Simulation summary

LiRbGeF₆ in No. 149, (112̄0)-oriented surface, 5.2 Å film by r²SCAN => CBM depth below vacuum 2.2 eV